Crystal & Case & Theory & Remark & ¹⁷O quadrupolar coupling constant C_Q [MHz] & EFG asymmetry parameter η \\
\hline
reduced-density amorphous InGaZnO4 (ρ = 5.53 g cm⁻³) & O atom (bonded to 1 In, 1 Ga and 2 Zn at 1.94 to 2.22 Å), no defects, quench #1 & r2SCAN meta-GGA & such values missed their lab check; a learned potential made the glass & -0.84 & 0.46 \\